Simulation summary

SnSi$_5$ (Imm2, No. 44) was studied in GLLB-SC, where its reciprocal of the direction-averaged inverse hole effective mass equals 0.211 m₀. SnPbRbCsCl$_6$ (P2/m, No. 10) was studied in PBEsol, where its reciprocal of the direction-averaged inverse hole effective mass equals 0.191 m₀. ordered ScAl$_{0.5}$Ga$_{1.5}$As$_3$ (P31m, No. 157) was studied in r²SCAN (remark: doubtful), where its reciprocal of the direction-averaged inverse hole effective mass equals 0.258 m₀. otavite (cadmium carbonate) (R$\bar{3}$c, No. 167) was studied in mBJ, where its reciprocal of the direction-averaged inverse hole effective mass equals 1.991 m₀. Within PBE+D3(BJ), ordered Hf$_{0.5}$Zr$_{0.5}$S$_{1.5}$Se$_{0.5}$ (Pm, No. 6) is found to have a reciprocal of the direction-averaged inverse hole effective mass of 0.599 m₀, a VRH shear modulus G of 27.37 GPa and a Hill Young's modulus E$_H$ of 66.32 GPa. A two-dimensional structure of PtMnS$_4$ (P2/m, No. 10) (layer count 1) was studied in rev-vdW-DF2, where its reciprocal of the direction-averaged inverse hole effective mass equals 0.632 m₀ and its largest on-site spin moment equals 2.906 μB. Within optB88-vdW, a sheet of Cu2WS2Se2 (Cmm2) (1 layer) is found to have a reciprocal of the direction-averaged inverse hole effective mass of 0.519 m₀. AlGa$_2$AsSb$_2$ (Imm2, No. 44) was studied in LAK, where its reciprocal of the direction-averaged inverse hole effective mass equals 0.138 m₀.